First-principles data

TASK predicts that Se8Sn3Ti (No. 10) (ε_[100] = +2.4%, uniaxial) has a density of electronic states g(E) within roughly 0.4 eV on either side of the Fermi level of 0.175 states/eV per atom.

HSE06 gives Pd3Ta (No. 166) a density of electronic states g(E) within roughly 0.4 eV on either side of the Fermi level of 1.125 states/eV per atom.

optB88-vdW gives HfZrTi2Ta4Ge4 (Amm2) a density of electronic states g(E) within roughly 0.4 eV on either side of the Fermi level of 0.581 states/eV per atom.

PBEsol gives TaGaB (P21/m) (remark: doubtful: it relaxed to a cell whose proportions differ from the given one's by over 8%) a density of electronic states g(E) within roughly 0.4 eV on either side of the Fermi level of 0.359 states/eV per atom and an ω_max(Γ) of the simulation cell of 856.3 cm^-1.

vdW-DF2 predicts that Bi2K2Pb (No. 72) has a density of electronic states g(E) within roughly 0.4 eV on either side of the Fermi level of 0.819 states/eV per atom.

PBEsol gives Zr3TiPb2O4 (Amm2) a density of electronic states g(E) within roughly 0.4 eV on either side of the Fermi level of 0.543 states/eV per atom, a spin polarization near E_F of 15.26 % and a largest local magnetic moment (spin contribution) of 0.470 μ_B.

HSE06 predicts that AgIn2LaMg3 (No. 115) has a density of electronic states g(E) within roughly 0.4 eV on either side of the Fermi level of 0.378 states/eV per atom, a G_VRH of 33.22 GPa, an isotropic Young's modulus in the Voigt–Reuss–Hill (VRH) scheme of 81.19 GPa, an ω_max(Γ) of the simulation cell of 229.2 cm^-1, an alloy formation enthalpy from the P4/mmm parent compounds LaAgIn5 and LaAgMg5 of -97.78 meV atom⁻¹ and an isotropic Poisson ratio (VRH) of 0.222.

HSE06 predicts that PbRh10Sn (No. 12) (ε_[100] = +1%, uniaxial) has a density of electronic states g(E) within roughly 0.4 eV on either side of the Fermi level of 0.787 states/eV per atom, an E_strained − E_unstrained of 0.862 meV atom⁻¹ and a σ_uniaxial (tensile > 0) of 1.971 GPa.

TM predicts that LaCoPtAs2 (I-4m2) has a density of electronic states g(E) within roughly 0.4 eV on either side of the Fermi level of 0.535 states/eV per atom, a spin polarization near E_F of -11.77 % and a largest local magnetic moment (spin contribution) of 1.315 μ_B.

optB86b-vdW predicts that ordered Mg0.5Zn0.5Y2ScN (No. 139) has a density of electronic states g(E) within roughly 0.4 eV on either side of the Fermi level of 0.699 states/eV per atom.

WC predicts that C6HfTa4V (No. 164) has a density of electronic states g(E) within roughly 0.4 eV on either side of the Fermi level of 0.356 states/eV per atom.

mBEEF predicts that CrCo3Ni (Cm) has a density of electronic states g(E) within roughly 0.4 eV on either side of the Fermi level of 0.965 states/eV per atom, a spin polarization near E_F of -11.94 % and a largest local magnetic moment (spin contribution) of 2.236 μ_B.

PBEsol gives LiMgSc4 (No. 2) (remark: doubtful: the cells may differ in a second way, such as a distortion that only some of them made, so their differences needn't come from the stated change) a density of electronic states g(E) within roughly 0.4 eV on either side of the Fermi level of 1.234 states/eV per atom, an ω_max(Γ) of the simulation cell of 354.7 cm^-1 and an alloy formation enthalpy from the Cmcm parent compounds Sc2Mg and Sc2Li of 0.454 meV atom⁻¹.

LDA gives Mo3Se2SnTe6 (No. 156) (remark: doubtful) a density of electronic states g(E) within roughly 0.4 eV on either side of the Fermi level of 0.238 states/eV per atom.

r2SCAN+rVV10 predicts that Al2CuRh (No. 123) has a density of electronic states g(E) within roughly 0.4 eV on either side of the Fermi level of 0.346 states/eV per atom.

rev-vdW-DF2 gives CrFe2NSc (No. 123) a density of electronic states g(E) within roughly 0.4 eV on either side of the Fermi level of 0.954 states/eV per atom, a spin polarization near E_F of -11.23 % and a largest local magnetic moment (spin contribution) of 1.286 μ_B.

AM05 predicts that Cr3ReFe2Al2 (Fmmm) has a density of electronic states g(E) within roughly 0.4 eV on either side of the Fermi level of 0.993 states/eV per atom.

HSE06 predicts that ordered NbAs0.125P0.875 (No. 35) (biaxial ε_∥ = +1.6%, (010) plane) has a density of electronic states g(E) within roughly 0.4 eV on either side of the Fermi level of 0.140 states/eV per atom, an E_strained − E_unstrained of 8.084 meV atom⁻¹ and a direction-averaged in-plane stress σ_ip (positive for tension) of 5.022 GPa.

TM gives LaSnSiSb (Pmmm) (remark: doubtful) a density of electronic states g(E) within roughly 0.4 eV on either side of the Fermi level of 0.571 states/eV per atom.

HSE06 predicts that ordered Rh5Zn0.5Cd0.5 (No. 139) has a density of electronic states g(E) within roughly 0.4 eV on either side of the Fermi level of 0.806 states/eV per atom and an alloy formation enthalpy from the P4/mmm parent compounds Rh5Zn and Rh5Cd of 9.179 meV atom⁻¹.

r2SCAN+rVV10 predicts that CdO (cadmium oxide) (No. 225) has a density of electronic states g(E) within roughly 0.4 eV on either side of the Fermi level of 0.261 states/eV per atom.

HISS gives ScZr (No. 51) (3:3 superlattice) a density of electronic states g(E) within roughly 0.4 eV on either side of the Fermi level of 0.816 states/eV per atom.

HSEsol predicts that 4Hb-tantalum disulfide (biaxial ε_∥ = +0.5%, (0001) plane) has a density of electronic states g(E) within roughly 0.4 eV on either side of the Fermi level of 0.438 states/eV per atom.

optB88-vdW gives Ca4Cd (No. 2) a density of electronic states g(E) within roughly 0.4 eV on either side of the Fermi level of 1.021 states/eV per atom.